crystal & method & remark & 100 K thermal conductivity by the Allen-Feldman (AF) method [W/m·K] & 150 K thermal conductivity by the Allen-Feldman (AF) method [W/m·K] & 200 K thermal conductivity by the Allen-Feldman (AF) method [W/m·K] & 250 K thermal conductivity by the Allen-Feldman (AF) method [W/m·K] & 400 K thermal conductivity by the Allen-Feldman (AF) method [W/m·K] & 500 K thermal conductivity by the Allen-Feldman (AF) method [W/m·K] \\
\hline
amorphous 79ZrO$_2$–21BaO (mol%) & r2SCAN+rVV10 & a learned potential made the glass; this method failed its lab check; its conductivities tend to be low & 0.392 & 0.545 & 0.653 & 0.728 & 0.842 & 0.876 \\